First-principles data

compound & symmetry & method & result \\
\hline
Al4B3As7 & R3m & PET-OMAD-S (machine-learned potential) & shear modulus (Hill average) 47.32 GPa; Young's modulus (Hill average) 119.2 GPa; elastic constant C11 139.9 GPa; elastic constant C12 45.29 GPa; elastic constant C13 46.96 GPa; elastic constant C33 194.5 GPa \\
V2RbCsN4 & F-43m & HSE12 & calculated smallest direct gap 1.559 eV \\